Calculated properties

crystal & symmetry & case & method & remark & result \\
\hline
C9H11Cd2NO13 & P-1 & (001) surface, ending in H over 2 H (out of H2O), half a plane of H, O (out of H2O), O, HO and Cd, from the bulk band edges & r2SCAN+rVV10 & - & IP 6.80 eV \\
V$_2$C & P-3m1, No. 164 & dilute P dopant & r2SCAN meta-GGA & it replaces C; with a chemical potential of -1.68 eV for the replaced atom & heat of solution with respect to the pure elemental solute 0.23 eV \\
Zn$_4$V$_2$O$_9$ & P2$_1$, No. 4 & native vanadium interstitial, in the growth environment that most promotes this defect & r2SCAN with HSE06 band edges & further charges may be stable & formation energy in the +5 charge state with the Fermi level at the valence band maximum -7.21 eV; formation energy in the +4 charge state with the Fermi level at the valence band maximum -6.39 eV; formation energy in the +3 charge state with the Fermi level at the valence band maximum -4.75 eV; formation energy in the +2 charge state with the Fermi level at the valence band maximum -2.33 eV; formation energy in the +1 charge state with the Fermi level at the valence band maximum 0.29 eV \\
α-quartz SiO$_2$ & - & Bi substitutional on Si ($\mathrm{Bi_{Si}}$), in the growth environment that most promotes this defect & r2SCAN with HSE06 band edges & - & formation energy in the 0 charge state with the Fermi level at the valence band maximum 2.92 eV; formation energy in the -1 charge state with the Fermi level at the valence band maximum 6.82 eV \\
ordered zinc-blende In$_{0.5}$Ga$_{0.5}$As & - & $\mathrm{Cu_{i}}$ migration, q = +1 & RPA+ on r2SCAN's orbitals & The lowest form's or the saddle's largest moves, in the smaller cell and then in HSE06, add up to over 0.8 Å, so HSE06's value is less sure & activation energy for migration in the (0 0 1) plane 0.32 eV \\
AgHg$_2$AlS$_4$ & I-42m, No. 121 & antisite Hg on the Al sublattice ($\mathrm{Hg_{Al}}$) & r2SCAN with HSE06 band edges & - & trap level E$_t$ − E$_v$ (0/+1) 0.36 eV; trap depth E$_c$ − E$_t$ (0/+1) 1.20 eV; trap level E$_t$ − E$_v$ (-1/0) 0.69 eV; trap depth E$_c$ − E$_t$ (-1/0) 0.88 eV \\
ordered Mg$_{0.5}$Cd$_{0.5}$Se & R3m, No. 160 & Li substitutional on Cd ($\mathrm{Li_{Cd}}$), in the growth environment that most promotes this defect & r2SCAN+rVV10 with HSE06 band edges & further charges may be stable & ΔH$_f$ (E$_F$ = E$_{VBM}$ + E$_g$/2) 0.34 eV \\
Ca$_2$O(SO$_4$) & C2/m, No. 12 & (100) slab, O-terminated, with 2 O, S, O, Ca and Ca beneath & r2SCAN meta-GGA & - & O surface-atom displacement along the outward normal, referenced to the slab center -0.81 Å \\
Ca9CdO10 & C2/m & La on Ca's site, site 4h at 0 0.3 0.5, in the growth that favours it most & r2SCAN with HSE06 band edges & further charges may be stable & formation energy in the +1 charge state with the Fermi level at the valence band maximum -2.03 eV; formation energy in the -1 charge state with the Fermi level at the valence band maximum 7.41 eV \\
BaSi$_7$N$_{10}$ & Pc, No. 7 & Si vacancy ($\mathrm{V_{Si}}$), position 2a, x/a = 0.42, y/b = 0.03, z/c = 0.34 & HSE06 hybrid DFT & further charges may be stable & trap level E$_t$ − E$_v$ (+2/+3) 0.54 eV; trap depth E$_c$ − E$_t$ (+2/+3) 4.74 eV; trap level E$_t$ − E$_v$ (+1/+2) 1.88 eV; trap depth E$_c$ − E$_t$ (+1/+2) 3.39 eV; trap level E$_t$ − E$_v$ (-2/+1) 2.11 eV; trap depth E$_c$ − E$_t$ (-2/+1) 3.16 eV \\
ZnGaON & Pmc21 & (110) surface, ending in ZnGaON over ZnGaON, from the bulk band edges & r2SCAN meta-GGA & - & IP 6.12 eV \\
Ba$_2$SrWO$_6$ & R-3, No. 148 & La substitutional on Sr ($\mathrm{La_{Sr}}$), in the growth environment that most promotes this defect & r2SCAN with HSE06 band edges & further charges may be stable & ΔH$_f$ (E$_F$ = E$_{VBM}$ + E$_g$/2) -1.57 eV \\
D019 WCo$_3$ & - & dilute As dopant & r2SCAN meta-GGA & it replaces Co; with a chemical potential of 0.0 eV for the replaced atom & heat of solution with respect to the pure elemental solute 0.37 eV \\
V$_2$O$_5$ & C2/m, No. 12 & O vacancy ($\mathrm{Vac_{O}}$), 4i site at (0.15, 0, 0.48), in equilibrium with the host's decomposition products & r2SCAN+rVV10 with HSE06 band edges & further charges may be stable & ΔH$_f$ (E$_F$ = E$_{VBM}$ + E$_g$/2) -0.72 eV \\
chalcopyrite CdSiAs$_2$ & - & neutral Cd vacancy ($\mathrm{V_{Cd}}$), under cadmium-rich conditions & r2SCAN meta-GGA & - & unrelaxed defect formation energy 2.90 eV \\
Ba$_4$HfAs$_4$(210) surface & P4$_2$/nmc, No. 137 & terminated by Ba (out of BaAs), with As (out of BaAs), Ba (out of BaAs), As (out of BaAs), Ba (out of BaAs), Hf, As (out of BaAs) and BaAs beneath & r2SCAN+rVV10 & - & Ba surface-atom displacement along the outward normal, referenced to the slab center -0.10 Å \\
zinc-blende ZnS & - & Na–Na defect pair ($\mathrm{Na_{Zn}}$–$\mathrm{Na_{Zn}}$) & HSE06 hybrid DFT & - & total spin moment for q = 0 0 Bohr magnetons; total spin moment for q = -2 0 Bohr magnetons \\
NaY(PO4)F & C2/m & Cr on Y's site, in the growth that favours it most & r2SCAN with HSE06 band edges & further charges may be stable & formation energy in the -3 charge state with the Fermi level at the valence band maximum 19.85 eV \\
Bi$_{12}$SiO$_{20}$ & I23, No. 197 & interstitial H atom ($\mathrm{H_{i}}$), in the growth environment that most promotes this defect & r2SCAN with HSE06 band edges & - & ΔH$_f$ (E$_F$ = E$_{VBM}$ + E$_g$/2) 0.33 eV \\
Al$_2$(SeO$_4$)$_3$(0001) surface & R-3, No. 148 & Al-terminated, with 3 O and 3 O beneath & r2SCAN meta-GGA & - & energy of occupied surface states above the valence band maximum 0.46 eV; mean tensile surface stress (τ$_{11}$ + τ$_{22}$)/2 -0.8 N/m \\
TbPt2Sn & P63/mmc & (10-13) surface, ending in half a plane of Sn over TbPt2 & r2SCAN meta-GGA & - & Sn surface-atom displacement along the outward normal, referenced to the slab center -0.17 Å \\
3C-SiC & - & $\mathrm{B_{i}}$ migration, q = +1 & CCSD(T) embedded in RPA+ & The lowest form's or the saddle's largest moves, in the smaller cell and then in HSE06, add up to over 0.8 Å, so HSE06's value is less sure; this method missed its lab check & migration energy for three-dimensional diffusion 1.13 eV \\
2H-WSe$_2$ & P6$_3$/mmc, No. 194 & P substitutional on Se ($\mathrm{P_{Se}}$) & HSE06 hybrid DFT & shallow levels aren't counted & maximum stable defect charge q 0 e; lowest stable charge state q$_{min}$ -1 e \\
Ti$_{0.897}$Zr$_{0.103}$S$_2$ & P-3m1, No. 164 & random substitutional alloy & HSE06 hybrid DFT & - & calculated direct band gap 1.28 eV; calculated bandgap bowing coefficient b -0.26 eV \\